Calculated properties

| crystal | space group | theory | 450 nm reflectance [%] | 550 nm reflectance [%] | 633 nm reflectance [%] | 650 nm reflectance [%] |
|---|---|---|---|---|---|---|
| GdNiSb<sub>2</sub> | P4/nmm | r²SCAN | 47 | 46 | 51 | 52 |